Computed values

second intermediate (Int2) in aqueous F⁻ cleavage of the Ge-Si bond in the GeH2(SiH3)-SiH3 SiGe cluster model, 6 further explicit waters, etchant at 1 mol/L, direct path with no adduct; at this point: with the bond broken and a new group on the center by B3LYP-D4/C-PCM -> Ge–Si distance to the leaving group 4.967 Å